r²SCAN gives KNaVMoO6 [P4/nmm, tetragonal] a shear modulus μ of 81 GPa and a Young's modulus of 198 GPa. r2SCAN+rVV10 predicts that NaCuIn2Te4 [I-4, tetragonal] has a ρ of 5.14 g/cm³, a signed distance to the hull of all other phases (positive above) of 49 meV atom⁻¹ and a cohesive energy per atom of 3.05 eV atom⁻¹. AFQMC on the volume (with the RPA's size correction) gives Mg2BeSi3N6 [P1, triclinic] a V_0 (AFQMC) of 9.84 A^3/atom, an AFQMC volume correction of 0.6 % and a bulk modulus from auxiliary-field quantum Monte Carlo of 201 GPa. r2SCAN+rVV10 predicts that the (1 0 1) facet of InSbSe [Pm, monoclinic] (remark: may be polar) has a γ_surf of 0.42 J/m². HSE predicts that Sr3Er2Ru12O36 [Pm, monoclinic] (remark: 4f levels left out) has a theoretical E_gap of 1.37 eV. r2SCAN+U predicts that Ni2InAlO5 [Cm, monoclinic] has a ΔH_f of -1.99 eV atom⁻¹. r²SCAN predicts that Sr3AuPO2 [Pmm2, orthorhombic] has a mean atomic volume of 20.9 A^3/atom. r²SCAN gives Nb2VO3 [P4mm, tetragonal] a ΔH_f of -2.19 eV atom⁻¹. HSEsol gives Cu3Al20Sb21 [P3] a theoretical direct gap E_g^dir of 1.37 eV, a theoretical band-gap energy (incl. SOC) of 1.08 eV, a ρ of 4.49 g/cm³ and a signed distance to the hull of all other phases (positive above) of 44 meV atom⁻¹. r²SCAN gives the (210) surface of NaBH4 [P42/nmc] a γ_surf of 0.17 J/m². r²SCAN predicts that Cu4WO5 [Pma2, orthorhombic] has a magnetic moment per atom of 0.00 Bohr magnetons per atom. r²SCAN predicts that Th2SbN [P4/nmm, tetragonal] has a bulk modulus K of 96 GPa.